formula, symmetry, method, width of hyperbolic range [eV], mean interband ε2 from 800 to 2500 nm
MgGa2Al, Pnma, r2SCAN, 0.00, 92
BaSrPd4In2, P-6m2, r2SCAN, 0.00, 13
La2Ir5Ga4, Fmmm, r2SCAN, 0.00, 46
La6CoRu, R-3, r2SCAN, 0.00, 41
Ca3Ag8Ga3, Immm, r2SCAN, 0.00, 53
Hf4C2SbAs, P-6m2, r2SCAN, 0.00, 36
Ca2MgPd4As3, P-4m2, r2SCAN, 0.00, 31
CaIrZn4, Pmma, r2SCAN, 0.00, 47
Na4HgTl3, P-4m2, r2SCAN, 0.00, 32
ScPS, P4/nmm, r2SCAN, 1.19, 2.8
Mg3Zn7Ga2, R-3m, r2SCAN, 0.00, 89
ZrNbMn, I4mm, r2SCAN, 0.00, 54
SrAg2AlS4, I222, r2SCAN, 0.00, 5.6
Ca2Pd2Zn, C2/c, r2SCAN, 0.00, 30
YSc3Ni2, Pmc21, r2SCAN, 0.00, 32
La2Ga3Si2, C2/m, r2SCAN, 0.00, 46
MgPdSn3, C2/m, r2SCAN, 0.00, 58
Mg2IrAu, I4/mmm, r2SCAN, 0.00, 26
SrMgBi2, I4/mmm, r²SCAN+rVV10, 1.29, 3.6
SrCoGa5, P4/mmm, r2SCAN, 0.00, 35
HfNb2Mo, Immm, r2SCAN, 0.00, 35
SrAg2Ga3, Cmcm, r2SCAN, 0.00, 38
CaMnC, P4/nmm, r²SCAN+rVV10, 0.00, 28
Sr2MgRhZn6, R-3m, r2SCAN, 0.00, 51